Calculations on the cesium niobium chloride Cs3NbCl7 (P4/mbm, #127) with r²SCAN+rVV10 yield an effective mass of electrons of 3.00 mₑ.
With r2SCAN, we obtain for PbZn2(BO3)2 (Pccn, #56) an effective mass of electrons of 0.74 mₑ.
With r²SCAN+rVV10, we obtain for Sr3AsP (P2_1/c, #14) an effective mass of electrons of 0.26 mₑ.
Calculations on C8H10MnN12 (P-1) with r²SCAN+rVV10 yield an effective mass of electrons of 2.20 mₑ.
Calculations on AcMoO3 (Imma) with r²SCAN+U yield an effective mass of electrons of 0.65 mₑ.
Calculations on Sr3As2F (C2/c, #15) with r²SCAN+rVV10 yield an effective mass of electrons of 1.50 mₑ.
Calculations on the barium cerium silver selenide BaCeAgSe3 (Cmcm, #63) with r²SCAN+rVV10 yield an effective mass of electrons of 1.30 mₑ.
Calculations on the zirconium niobium oxide ZrNbO4 (C2/m, #12) with r2SCAN yield an effective mass of electrons of 1.50 mₑ.
With r²SCAN+U+rVV10, we obtain for PbCoBr4 (Cmcm) an effective mass of electrons of 14.00 mₑ.
Calculations on Na2AgBi (Cmcm) with r²SCAN+rVV10 yield an effective mass of electrons of 0.23 mₑ.
With r²SCAN+U, we obtain for FrCoTaO2F4 (C2) an effective mass of electrons of 2.10 mₑ.
With r2SCAN, we obtain for K3Bi2(PO4)3 (C2/c, #15) an effective mass of electrons of 1.40 mₑ.
With r²SCAN+U, we obtain for the zinc iron aluminum oxide Zn3Fe2Al4O12 (C2/m, #12) an effective mass of electrons of 23.00 mₑ.
With r2SCAN, we obtain for SrTiSi2O7 (Cmcm) an effective mass of electrons of 4.50 mₑ.
Calculations on the strontium lead zirconium oxide Sr2PbZrO6 (P2_1/c, #14) with r2SCAN yield an effective mass of electrons of 0.50 mₑ.
Calculations on Ag6Au2Se3S (C2, #5) with r2SCAN yield an effective mass of electrons of 0.22 mₑ.
With r2SCAN, we obtain for Sr3Ce2ThN6 (C2/m) an effective mass of electrons of 11.00 mₑ.
With r²SCAN+U, we obtain for YMnO3 (P63cm) an effective mass of electrons of 1.00 mₑ.
Calculations on TbYCr2O8 (F222) with r²SCAN+U yield an effective mass of electrons of 4.10 mₑ.
Calculations on the rubidium potassium strontium iodide Rb3K3SrI8 (R-3m, #166) with r²SCAN+rVV10 yield an effective mass of electrons of 0.36 mₑ.
Calculations on the potassium vanadium bromide K2V3Br8 (C2/m, #12) with r²SCAN+U+rVV10 yield an effective mass of electrons of 3.90 mₑ.
With r²SCAN+U+rVV10, we obtain for Li2MnBr6 (P-31m) an effective mass of electrons of 2.70 mₑ.
With r²SCAN+U, we obtain for 6H-Ba3NiRu2O9 an effective mass of electrons of 10.00 mₑ.
With r²SCAN+rVV10, we obtain for RhPoCl (C2/m, #12) an effective mass of electrons of 0.46 mₑ.
Calculations on RbPaCl5 (C2/c) with r²SCAN+rVV10 yield an effective mass of electrons of 31.00 mₑ.
Calculations on C6H12F6N2OSi (P21) with r²SCAN+rVV10 yield an effective mass of electrons of 6.80 mₑ.
With r2SCAN, we obtain for the neodymium molybdenum nitride Nd2MoN4 (Fddd, #70) an effective mass of electrons of 0.37 mₑ.
With r2SCAN, we obtain for potassium yttrium double sulfate (KY(SO4)2) (P-3, #147) an effective mass of electrons of 2.90 mₑ.
Calculations on Ca2TeS (R-3m) with r²SCAN+rVV10 yield an effective mass of electrons of 0.40 mₑ.
Calculations on K2HgF6 (P-3m1) with r2SCAN yield an effective mass of electrons of 4.20 mₑ.
With r²SCAN+U, we obtain for RbCeMnO4 (Imma) an effective mass of electrons of 7.20 mₑ.
With r²SCAN+rVV10, we obtain for the yttrium manganese telluride Y2MnTe4 (Fd-3m, #227) an effective mass of electrons of 0.40 mₑ.